First-principles data

1. atomic H adsorbed on α-cristobalite SiO2(101) with 4.9 NH2 per nm², coverage of 0.61 nm⁻²: r2SCAN+rVV10 (remark: not checked against measurements; the surface is metastable, as it has a lower form) adsorption energy (negative if bound) -0.15 eV, adsorption energy (against half a free H2 molecule) 2.19 eV